DFT results

Calculations on CaAu4Cd2 (space group I4/mmm) (r2SCAN structure) with r²SCAN+SOC + Boltzmann transport with a constant mean free path (remark: the same calculation in r2SCAN missed its lab check) yield an apparent carrier conc. n_Hall at 295 K (from magnitude of avg. RH) of 3.30 ×10²² cm⁻³ and a Hall mobility per nanometre of carrier mean free path (T = 295 K) of 1.11 cm2/V·s.
With r²SCAN+SOC + Boltzmann transport with a constant mean free path, we obtain for CrB-type SrGe (space group Cmcm) (r2SCAN structure, axes c < a < b) (remark: the same calculation in r2SCAN missed its lab check; so anisotropic that a polycrystal's value can lie far from the mean) an apparent carrier conc. n_Hall at 295 K (from magnitude of avg. RH) of 0.661 ×10²² cm⁻³ and a Hall mobility per nanometre of carrier mean free path (T = 295 K) of 2.28 cm2/V·s.
Calculations on La2BiN (space group P4/nmm) (r2SCAN structure) with r²SCAN+SOC + Boltzmann transport with a constant mean free path (remark: the same calculation in r2SCAN missed its lab check; without dispersion, so weakly bound layers or chains may lie too far apart; its Fermi surface is small, so slight doping could change this greatly; it has a gap, or nearly one, in some functional, so may be no metal) yield an apparent carrier conc. n_Hall at 295 K (from magnitude of avg. RH) of 0.278 ×10²² cm⁻³ and a Hall mobility per nanometre of carrier mean free path (T = 295 K) of 0.946 cm2/V·s.
With LAK + Boltzmann transport with a constant mean free path, we obtain for the Hf-Os compound HfOs (space group Pm-3m) (r2SCAN structure) (remark: the same calculation in r2SCAN missed its lab check) an apparent carrier conc. n_Hall at 295 K (from magnitude of avg. RH) of 0.763 ×10²² cm⁻³ and a Hall mobility per nanometre of carrier mean free path (T = 295 K) of 2.27 cm2/V·s.
Calculations on barium gallium germanide (BaGaGe) (space group P6_3/mmc) (r2SCAN structure) with PBEsol + Boltzmann transport with a constant mean free path (remark: the same calculation in r2SCAN missed its lab check) yield an apparent carrier conc. n_Hall at 295 K (from magnitude of avg. RH) of 2.53 ×10²² cm⁻³ and a Hall mobility per nanometre of carrier mean free path (T = 295 K) of 1.10 cm2/V·s.
With PBEsol + Boltzmann transport with a constant mean free path, we obtain for D022 Al3Hf (space group I4/mmm) (r2SCAN structure) (remark: the same calculation in r2SCAN missed its lab check) an apparent carrier conc. n_Hall at 295 K (from magnitude of avg. RH) of 2.61 ×10²² cm⁻³ and a Hall mobility per nanometre of carrier mean free path (T = 295 K) of 1.57 cm2/V·s.
With r²SCAN + Boltzmann transport with a constant mean free path, we obtain for BaCu2Sb2 (space group P4/nmm) (r2SCAN structure) (remark: this method missed its lab check; so anisotropic that a polycrystal's value can lie far from the mean) an apparent carrier conc. n_Hall at 295 K (from magnitude of avg. RH) of 1.10 ×10²² cm⁻³ and a Hall mobility per nanometre of carrier mean free path (T = 295 K) of 2.86 cm2/V·s.
With r²SCAN + Boltzmann transport with a constant mean free path, we obtain for the Hf-Al compound Hf2Al3 (space group Fdd2) (r2SCAN structure, axes c < a < b) (remark: this method missed its lab check) an apparent carrier conc. n_Hall at 295 K (from magnitude of avg. RH) of 1.41 ×10²² cm⁻³ and a Hall mobility per nanometre of carrier mean free path (T = 295 K) of 2.38 cm2/V·s.